Computed values

r²SCAN predicts that tetragonal strontium yttrium platinum oxide (SrY2PtO5) [P4/mbm, No. 127] has an electron effective mass of 2.50 electron masses.
r2SCAN+rVV10 predicts that Cs3PrNd2Te6 [C2/m] has a mean Bader charge (Cs) of 0.76 e, a mean Bader charge (Pr) of 1.79 e, a mean Bader charge (Nd) of 1.79 e and a mean Bader charge (Te) of -1.27 e.
r2SCAN+rVV10 predicts that monoclinic thallium uranium hafnium selenide (Tl2U2HfSe6) [C2/m, No. 12] has a mean Bader charge (Tl) of 0.59 e, a mean Bader charge (U) of 1.82 e, a mean Bader charge (Hf) of 2.04 e and a mean Bader charge (Se) of -1.14 e.
r2SCAN+rVV10 predicts that trigonal cesium cadmium indium bromide (CsCdInBr6) [P312, No. 149] has a distance to the next valence band of 0.00 eV.
r²SCAN gives monoclinic Zr-Nb-Bi compound Zr3NbBi [C2/m, No. 12] a calculated band gap with spin-orbit coupling of 0.00 eV.
r2SCAN+rVV10 predicts that tetragonal Cs2NpSe2Br2 [I4/mmm, No. 139] has a distance to the next valence band of its spin of 0.42 eV.
r²SCAN predicts that MnRhIr6 [P4/mmm] (remark: metallic, and in good metals electrons carry most of the heat) has a bulk over shear modulus of 1.65, a longitudinal sound speed of 5.40 km/s, a transverse sound speed of 3.13 km/s, a mean sound speed of 3.47 km/s, a Debye temperature of 429 K and a minimum lattice thermal conductivity of 1.1 W/(m K).
r²SCAN predicts that La3TeO7 [Cmcm] has an absorption of a small sphere in water (400 to 700 nm) of 1.4 μm²/μm³ and an absorption of a small sphere in water (700 to 1350 nm) of 2.1 μm²/μm³.
r²SCAN gives monoclinic Y-Ru-Ag compound Y3RuAg [C2/m, No. 12] an interband ε2 (3 eV) of 14 and an interband ε2 (5 eV) of 6.1.
r2SCAN+rVV10 gives Na2(NH3)2B12H12 [P-3m1] a mean Bader charge (Na) of 0.90 e, a mean Bader charge (B) of 0.50 e, a mean Bader charge (N) of -1.17 e and a mean Bader charge (H) of -0.30 e.
r2SCAN+U predicts that monoclinic CaCoTeO6 [Cc, No. 9] has a mean Bader charge (Ca) of 1.68 e, a mean Bader charge (Co) of 1.70 e, a mean Bader charge (Te) of 3.41 e and a mean Bader charge (O) of -1.13 e.
r2SCAN+U predicts that triclinic CrTi3Sb2(PO4)6 [P1, No. 1] has a magnetic moment of 0.06 μB per atom.
r2SCAN shifted to the HSE06 gap predicts that trigonal barium iridium hydride (Ba3Ir2H12) [P-3m1, No. 164] has a refractive index at long wavelengths of 1.99, an electronic permittivity of 3.97, a refractive index at 589 nm of 2.05, a birefringence at long wavelengths of 0.016, a birefringence at 589 nm of 0.016 and a Abbe number of 26.
r2SCAN+rVV10 predicts that triclinic C32H26N2O4 [P-1, No. 2] has a hole mass (along a) of 0.99 m_e.
r²SCAN predicts that orthorhombic hafnium copper boride (HfCuB) [Cmcm, No. 63] (remark: metallic, and in good metals electrons carry most of the heat) has a bulk over shear modulus of 1.59, a longitudinal sound speed of 5.51 km/s, a transverse sound speed of 3.23 km/s, a mean sound speed of 3.58 km/s, a Debye temperature of 460 K and a minimum lattice thermal conductivity of 1.2 W/(m K).
r2SCAN+rVV10 gives monoclinic La-Au-Bi compound LaAuBi [C2/m, No. 12] an interband ε2 (3 eV) of 17 and an interband ε2 (5 eV) of 7.5.
r2SCAN+rVV10 gives Fr2LiInSb2 [Ibam] a band centre from the valence band top (filled shells, Sb 5p) of -1.47 eV.
r²SCAN gives Zr6ZnIn [P4/mmm] an elastic constant (C11) of 145 GPa, an elastic constant (C12) of 75.6 GPa, an elastic constant (C13) of 75.2 GPa, an elastic constant (C33) of 144 GPa, an elastic constant (C44) of 66.0 GPa and an elastic constant (C66) of 67.9 GPa.
r²SCAN gives rhombohedral Sc-Ni-Ru-Zn compound Sc4NiRu2Zn [R-3m, No. 166] a plasma frequency of 4.40 eV, a rms Fermi velocity of 4.69 ×10⁵ m/s, a resistivity times mean free path of 12.6 ×10⁻¹⁶ Ω m², a lowest plasma frequency of 4.37 eV, a highest plasma frequency of 4.42 eV and a resistivity times mean free path along best axis of 12.5 ×10⁻¹⁶ Ω m².
r2SCAN+rVV10 shifted to the HSE06 gap predicts that CsBe2NpCl8 [R-3] has a refractive index at 589 nm (across c) of 1.72 and a refractive index at 589 nm (along c) of 1.74.
r²SCAN gives hexagonal Ti-Mn-Pd-Al compound Ti3MnPd2Al3 [P-62m, No. 189] a magnetisation of 0.063 T and a spin polarisation at Fermi level of 46 %.
r2SCAN+U predicts that orthorhombic magnesium nickel oxide (Mg3NiO4) [Cmmm, No. 65] has a bulk modulus of 178 GPa.
r²SCAN gives rhombohedral magnesium rhodium tin oxide (MgRh2SnO6) [R3, No. 146] an electrons per atom (filled shells, O 2p) of 5.0 and a band centre from the valence band top (filled shells, O 2p) of -4.13 eV.
r2SCAN+U predicts that monoclinic cobalt platinum oxide (CoPtO4) [P21/c, No. 14] has a formation energy of -0.83 eV per atom.
r²SCAN predicts that monoclinic AgAsS2 [C2/c, No. 15] has an elastic constant (C11) of 77.5 GPa, an elastic constant (C12) of 33.6 GPa, an elastic constant (C13) of 38.3 GPa, an elastic constant (C22) of 57.1 GPa, an elastic constant (C23) of 20.3 GPa and an elastic constant (C33) of 99.2 GPa.
r2SCAN+U gives monoclinic Zn3Co3(AsO4)4 [P21/c, No. 14] an electron effective mass of 0.40 electron masses.
r2SCAN+rVV10 predicts that letovicite (N3H13S2O8) has a field gradient Vzz (S) of 2.59 ×10²¹ V/m², a field gradient's asymmetry (S) of 0.25, a quadrupole coupling size (S) of 4.34 MHz and a highest NQR line (S) of 2.19 MHz.
r²SCAN predicts that orthorhombic Ta-Ni-Ru compound Ta2Ni3Ru3 [Pmmm, No. 47] has a log moment slope with log volume of 9.64 and a hydrostatic bulk modulus of 267 GPa.
r²SCAN gives orthorhombic Mg-Ti-Au compound Mg3TiAu4 [Pmmm, No. 47] a states at the Fermi level per eV per atom of its element (Ti 3d) of 1.17 and a states at the Fermi level per eV per atom of its element (Au 5d) of 0.064.
r²SCAN predicts that Y2MgIn [P4/mmm] has a unscreened plasma energy of free electrons of 3.54 eV, a least unscreened plasma energy over polarisations of 3.46 eV, a lowest plasmon of 12.14 eV, a plasmonic quality −ε1/ε2 at 633 nm of 0.10, a sunlight absorbed by an opaque piece of 45 % and a daylight through a 10 nm film of 24 %.
r2SCAN+rVV10 predicts that Ca2AsP [P-6m2] has a bulk over shear modulus of 1.47, a longitudinal sound speed of 5.67 km/s, a transverse sound speed of 3.39 km/s, a mean sound speed of 3.75 km/s, a Debye temperature of 382 K and a minimum lattice thermal conductivity of 0.81 W/(m K).
r2SCAN+rVV10 predicts that monoclinic potassium erbium neptunium selenide (K2Er2NpSe6) [C2/m, No. 12] has a volume of 30.5 Å³ per atom.